Crystal  Space group  System  Method  Result
Cr0.375Mg0.625S  No. 225  random substitutional alloy  r²SCAN  mean absolute spin magnetic moment within Cr atomic spheres 3.45 μB
B-Ta2O5  C2/c  interstitial Al  DD-RSH-CAM  emission FWHM at 300 K for hole capture in charge state +2 0.73 eV
(100)-oriented Cd3Tl2Sb3 surface  No. 12  outermost layer TlSb, subsurface Tl, from the bulk band edges  r2SCAN+rVV10  conduction band minimum below the vacuum level 3.8 eV
Mg2Mo3O8  No. 186  Mo vacancy (V_Mo), growth conditions most conducive to defect formation  r2SCAN with HSE06 band edges  defect formation energy E^f for a mid-gap Fermi level 2.27 eV